Crystal; Symmetry; Theory; Result
tetragonal Sr10CuRu4O20; I4/m, #87; r²SCAN with spin–orbit coupling; "orbital moments (spins along c, Cu) 0.005 μB; orbital moments (spins along c, Ru) 0.016 μB; orbital moments (spins along [1 0.57 0], Cu) 0.069 μB; orbital moments (spins along [1 0.57 0], Ru) 0.024 μB"
rhombohedral FeInF6; R-3, #148; r²SCAN with spin–orbit coupling; "orbital moments (spins along [−0.01 1 0], Fe) 0.011 μB; orbital moments (spins along [1 0.52 0.29], Fe) 0.010 μB"
tetragonal FeCu3Zn4; P4/mmm, #123; r²SCAN with spin–orbit coupling; "orbital moments (spins along c, Fe) 0.055 μB; orbital moments (spins along a, Fe) 0.060 μB"
monoclinic TlCuVCl5; C2/c, #15; r²SCAN with spin–orbit coupling; "orbital moments (spins along [1 0 0.47], Cu) 0.022 μB; orbital moments (spins along [1 0 0.47], V) -0.036 μB"